| compound | space group | case | method | remark | result |
|---|---|---|---|---|---|
| COTe | R3m | +2% uniaxial strain along [11-20], other dimensions held | r2SCAN+D3(BJ) | doubtful | me* 1.11 mₑ |
| orthorhombic Ta₃AgAu₂Zn₆ | Cmmm | - | PET-OMat-S (machine-learned potential) | - | average volume per atom 16.1 Å3/atom |